Computed values

Formula  Space group  measured  Method  Remark  ΔE$_f$ [eV atom⁻¹]
SnTi$_3$  Fm$\bar{3}$m, cubic  -  PET-OMat-S (machine-learned potential)  -  -0.20
AlSc$_4$N$_5$  R$\bar{3}$m, rhombohedral  -  DFT-LDA  doubtful: it includes the strain energy of another functional's geometry  -2.20
Ru3Co2  P-3m1  -  DFT-LDA  doubtful: it includes the strain energy of another functional's geometry  0.64
SnSi$_4$C$_5$  R3m, rhombohedral  -  LAK  doubtful: it includes the strain energy of another functional's geometry  0.05
Pd$_4$GeSi  P$\bar{6}$m2, hexagonal  -  GGA-PBEsol  -  -0.50
GaAlN2  C2/m  -  PET-OMat-S+D3(BJ) (machine-learned potential)  -  -0.90
PtS$_2$  P6$_3$/mmc, hexagonal  PtS2 (P-3m1): formation enthalpy -26.4 kcal/mol (298 K)  r2SCAN+D3(BJ)  -  0.10
Sn$_4$Ge$_4$Se$_7$Te  Pm, monoclinic  -  DFT-LDA  doubtful: it includes the strain energy of another functional's geometry  -0.25